Calculations on YScTa2O8 (yttrium scandium tantalum oxide) in P2, #3 with DFT-LDA (remark: doubtful: it includes the strain energy of another functional's geometry) yield an E_mix (ref. YTaO4 and ScTaO4, both P2/c) of 26.41 meV per atom.

Calculations on the (100) surface of WAlO4 (tungsten aluminum oxide) in Cmmm, #65 (15.9 Å slab) with WC yield a workfunction of 6.95 eV.

With DFT (r2SCAN), we obtain for the (010) surface of YTaN2 (yttrium tantalum nitride) in Pnma, #62 (6.4 Å slab) a mean distance to the closest neighbouring atom of 2.101 Å, a film thickness t from the outermost nuclear positions of 4.842 Å and a minimum interatomic distance of 1.951 Å.

With DFT (PBEsol), we obtain for the Pd-Ni-Sn compound Pd9NiSn2 in P4/mmm, #123 (remark: not the ground state; doubtful) a C33 of 226.4 GPa, a C44 of 81.44 GPa and a Poisson's ratio νH in the Hill approximation of 0.373.

Calculations on the (001) surface of CdAs2 (cadmium diarsenide) in P4_12_12, #92 (5.1 Å slab) with HISS (remark: doubtful: it includes the strain energy of another functional's geometry) yield a specific surface energy of 0.36 J m⁻².

Calculations on V5Cu in Cmmm with DFT-LDA yield a calculated band-gap energy of 0.00 eV.

Calculations on the (010) surface of Ba3Al4 in Immm (12.7 Å film) with hybrid DFT (HSE06) (remark: doubtful: it includes the strain energy of another functional's geometry) yield a specific surface energy of 0.69 J m⁻².

Calculations on hafnium-site titanium (site 1 of 2) in Hf2InTe4 (hafnium indium telluride) in P2/m, #10 (site fraction 1/8) with DFT (PBEsol) yield a density of electronic states g(E) within roughly 0.4 eV on either side of the Fermi level of 0.453 states/eV per atom.

With DFT-LDA, we obtain for GeSiC in P1, #1 a density of electronic states g(E) within roughly 0.4 eV on either side of the Fermi level of 0.148 states/eV per atom.

With DFT (r2SCAN), we obtain for Pt substituting for Ir (4-fold site) in BaIr2Sn2 in Cmme (1 in 12) a unit-cell parameter a of 6.465 Å, a b of 6.560 Å, a c of 11.01 Å, a ⟨d⟩ from the doped site to its 4 NNs of 2.704 Å and a lattice volume change on a per-atom basis of 0.360 %.

Calculations on a neutral silicon-on-manganese antisite defect (site 3 of 3) in Mn4Fe2GeSi in P-4m2, #115 (32 atoms per supercell) with r²SCAN+rVV10 yield a density of electronic states g(E) within roughly 0.4 eV on either side of the Fermi level of 0.611 states/eV per atom, an electron spin polarization in an energy window around EF of -2.94 %, a net spin magnetisation per cell of 60.66 Bohr magnetons and a max. atomic spin moment ms of 3.378 Bohr magnetons.

With DFT (r2SCAN), we obtain for a (101) surface slab of Ca-La-Au compound Ca2LaAu2 (roughly 8 angstroms thick, using the ordered phase's crystallographic axes) a density of electronic states g(E) within roughly 0.2 eV on either side of the Fermi level of 0.818 states/eV per atom.

Calculations on Ba3In2O4S2 in I4/mmm with DFT (PBEsol) (remark: without LO-TO splitting) yield a highest optical phonon frequency at Γ of 444 cm-1.

Calculations on lithium-site magnesium (site 2 of 2) in Li2CaPbCl6 (lithium calcium lead chloride) in R3, #146 (site fraction 1/8) with DFT (r2SCAN) yield a net spin magnetisation per cell of 1 Bohr magnetons and a max. atomic spin moment ms of 0.355 Bohr magnetons.

Calculations on lanthanum-site barium in SrLa2O4 (strontium lanthanum oxide) in Cmcm, #63 (with 12.5% barium) with DFT (PBEsol) yield a net spin magnetisation per cell of 1.002 Bohr magnetons and a max. atomic spin moment ms of 0.121 Bohr magnetons.

Calculations on Ti substituting for In (site 3 of 4) in Y3ScIn4N8 in Cm (1 in 8) with MACE-MPA-0 (machine-learned potential) yield a substitution energy of -3.31 eV.